ScGa$_{2}$N$_{3}$ in P3m1, no. 156, lattice fixed to that of ScIn$_{2}$N$_{3}$
functional: DFT-r2SCAN
calculated band gap: 1.3 eV

Ni$_{2}$InBi in P4mm, no. 99, under 12 GPa pressure
functional: DFT-PBE
calculated band gap: 0.0 eV

GaBP2 in P3m1, +1% biaxial strain in the (0001) plane
functional: GW (G₀W₀@PBEsol)
calculated band gap: 1.1 eV

AuSn$_{8}$Sb in C222, no. 21, -2.4% equibiaxial strain in (001), other strain components zero
functional: DFT-r2SCAN
calculated band gap: 0.0 eV

ordered In$_{0.5}$Ga$_{0.5}$As in P3m1, no. 156
functional: DFT-HSE06
calculated band gap: 0.2 eV
observed: In0.5Ga0.5As (alloy, F-43m): band gap 0.81 eV

3C-silicon carbide in F-43m, no. 216, +1.5% isotropic strain within the (110) plane
functional: GW (G₀W₀@PBE)
calculated band gap: 2.0 eV
observed: unstrained SiC (3C, F-43m): band gap 2.39 eV

orthorhombic nickel germanide in Pnma, no. 62, +3% isotropic strain within the (001) plane
functional: vdW-DF-C09
calculated band gap: 0.0 eV

Sb$_{2}$RuFeO$_{6}$ in C2/m, no. 12, under 5 GPa pressure
functional: DFT-PBEsol
calculated band gap: 0.0 eV

Ga$_{3}$AlP$_{2}$As$_{2}$ in Cm, no. 8
functional: GW (G₀W₀@PBE)
calculated band gap: 2.1 eV

Pb$_{2}$Si$_{6}$C$_{7}$Ge in P3m1, no. 156, -3.6% isotropic strain within the (0001) plane
functional: rVV10
calculated band gap: 0.0 eV

MoSTe in P3m1, no. 156, -2% isotropic strain within the (0001) plane
functional: DFT (LDA)
remark: doubtful: so small a gap may close between the k-points
calculated band gap: 0.0 eV

bismuth selenide, freestanding sheet
functional: HSE06@PBE
calculated band gap: 1.4 eV

Zn$_{2}$Cd$_{2}$Se$_{3}$Te in P3m1, no. 156
functional: DFT-PBE
calculated band gap: 0.6 eV

LiY$_{2}$Pt in Fm-3m, no. 225
functional: WC
calculated band gap: 0.0 eV

Al$_{5}$InN$_{6}$ in P-3m1, no. 164, [1-100]–[0001] shear strain: +1.8%
functional: DFT-PBE
calculated band gap: 3.1 eV

Mg$_{2}$ZrGeO$_{6}$ in R3, no. 146
functional: DFT-PBE
calculated band gap: 4.1 eV

Li2TaNbO6 in R3, R3 order with 23% unlike pairs
functional: RPBE
calculated band gap: 1.9 eV

W2MoReS8 in P-6m2
functional: rev-vdW-DF2
calculated band gap: 0.0 eV

TaNb$_{2}$VO$_{10}$ in Pm, no. 6
functional: MS2
calculated band gap: 1.8 eV

HfSn3O8 in Pmmm
functional: DFT-PBE
remark: doubtful
calculated band gap: 1.3 eV

HfZrTiN$_{3}$ in P3m1, no. 156
functional: r²SCAN+rVV10
calculated band gap: 0.0 eV

In$_{2}$GaSe$_{2}$S in Cm, no. 8, +2.4% equibiaxial strain in (100), other strain components zero
functional: DFT (LDA)
calculated band gap: 0.3 eV

Cu$_{3}$Zn$_{3}$P$_{4}$ in P-43m, no. 215
functional: TPSS
calculated band gap: 0.0 eV

CdMgS2 in P3m1
functional: DFT-PBE
calculated band gap: 1.9 eV